crystal & space group & case & functional & remark & result \\
\hline
TiIrCoSi & F-43m & (110) surface, 6.3 Å film & HSE06 hybrid DFT & not the ground state & calculated electronic band gap 0.00 eV \\
monoclinic ordered Ba0.25Sr0.25Ca0.5AuIn & No. 12 & - & MACE-MPA-0 (machine-learned potential) & - & aggregate shear-wave velocity VS 1.522 km/s; elastic-constant Debye temperature TD 167.9 K \\